First-principles data

HSE06 gives MgP3O9 in Cc a calculated direct gap E_g^dir of 1.31 eV.
HSE06 predicts that Cs2TlWF6 in Fm-3m has a calculated direct gap E_g^dir of 2.92 eV.